Calculated properties

Within HSE, tetragonal Au2AgIn (I4/mmm, No. 139) is found to have a heat of formation of -0.16 eV atom⁻¹.

orthorhombic Al2PoTe2 (Imm2, No. 44) was studied in GGA-PBEsol, where its heat of formation equals -0.28 eV atom⁻¹.

Pb2InNbO6 (Fm-3m) was studied in LDA (remark: doubtful: it includes the strain energy of another functional's geometry), where its heat of formation equals -2.03 eV atom⁻¹.

cubic Rb2TaBr6 (Fm-3m, No. 225) was studied in SevenNet-l3i5 (machine-learned potential), where its heat of formation equals -1.42 eV atom⁻¹.